[PET-MAD-S 1.6 (machine-learned potential)] trigonal B₂NP (space group P3m1, No. 156): cell volume per atom = 8.8 Å³/atom
[PET-MAD-S 1.6 (machine-learned potential)] tetragonal RbTi₂CP (space group P4mm, No. 99): ΔEf = -0.55 eV atom⁻¹
[PBE+D3(BJ)] NbW3S3Se5 (space group Pm), +3.6% biaxial strain in the (001) plane: cell volume per atom = 20.4 Å³/atom
[DFT-PBEsol] trigonal Na₂PF (space group P3, No. 143), under uniaxial strain of +1.5% in the [0001] direction, other dimensions fixed: N(E) within ~0.4 eV of EF = 0.390 states/eV per atom, E(ε) − E(0) = 0.592 meV/atom, σ (uniaxial, tension positive) = 0.877 GPa